DFT results

| crystal | symmetry | system | theory | remark | result |
|---|---|---|---|---|---|
| Ge diffusion along the [12̄10] symmetric tilt boundary with a (101̄1) boundary plane in hcp Ru | - | - | RPBE | the same calculation in r2SCAN missed its lab check | migration barrier of the pair of substitutional Ge and a vacancy on Ru sites (along [1-210]) 1.84 eV; migration barrier of the pair of substitutional Ge and a vacancy on Ru sites (along [10-1-2]) 2.47 eV |
| cubic Y2O3 | Ia-3 | Ge on Y's site next to interstitial H, charge -1, spin 1/2, on the Y site with 6 O at a mean 2.28 Å, about C1 symmetry, nucleus: O with 3 Y at 2.19 to 2.21 Å, 3.01 Å from the atom with the most spin | DD-PBE0 on HSE06 geometries | this charge is never the stable one | isotropic ¹⁷O hyperfine coupling a -7.70 MHz; axial ¹⁷O hyperfine coupling b (A∥ = a + 2b) -2.44 MHz; quadrupole coupling eQVzz/h of ¹⁷O -0.68 MHz; net spin on the atom (in its Voronoi cell) 0.016 electrons |